DFT results

Crystal	Symmetry	Case	measured	Functional	Calculated band gap [eV]
AsOF	No. 9	under biaxial strain of +3% in the (100) plane, other dimensions fixed	-	DD-r²SCANH	7.6
CH8N4O4S	No. 2	-	-	HSE06+D3(BJ)	7.0
Ca4SSe3	R-3m	-	-	HSE06	3.1
RhPdNi2Ge2	P4mm	-	-	PBEsol	0.0
potassium strontium beryllium fluoride (K2SrBe2F8)	No. 166	-	-	r2SCAN	8.4
HgAg2GeSOTe2	No. 1	(001) biaxial strain, ε = -1%	-	HSE06	0.3
YMnSb2	P4/nmm	-	-	PBEsol+SOC	0.0
zirconium sulfide (ZrS2)	No. 227	-	ZrS2 (phase not stated): band gap 1.68 eV (indirect)	GW (G0W0 from HSE06)	1.7
SnAg2BeTe3S	No. 1	-	-	HSE06	1.4
sodium lanthanum lead oxide (NaLaPb2O6)	No. 123	-	-	PBEsol	0.0
CsCl-type CsBr	-	-	band gap 7.3 eV	HSE06	5.5
CS14	R-3m	at 1.5 GPa	-	DD-r²SCANH	3.9